formula  case  theory  remark  result
the reaction cyclo[CCH2CH2CHCHCHCH2CH]* → cyclo[CCH2CH2CCHCH2CHCH]* + H* on Ir(100)  -  optB88-vdW//rev-vdW-DF2  the same calculation in rev-vdW-DF2 missed its lab check  forward activation barrier from the adsorbed reactant 0.50 eV
the reaction CHCHN* → C2H2* + N* on Al-terminated NiAl(100)  -  optB88-vdW//rev-vdW-DF2  the same calculation in rev-vdW-DF2 missed its lab check; a much lower path may exist  forward activation barrier from the adsorbed reactant 1.69 eV
adsorbed CH₂C(CH)NH → adsorbed CH₂C(CH)N + adsorbed H on θ-CuAl₂(101) with Al/Cu termination  -  rev-vdW-DF2  this method missed its lab check; a pose that displaces a surface atom is lower  forward activation barrier from the adsorbed reactant 1.06 eV
CH₃OH* dissociation to CH₃O* and H* on the Rh(211) surface with 1.7 preadsorbed EtCp ligands per nm²  lateral cell area: 1.78 nm²  r2SCAN+rVV10//rev-vdW-DF2  the same calculation in rev-vdW-DF2 missed its lab check on clean surfaces' barriers; the slab's lower magnetic state isn't used  forward activation barrier from the adsorbed reactant 0.59 eV; Ea,rev (from separately adsorbed products) 1.19 eV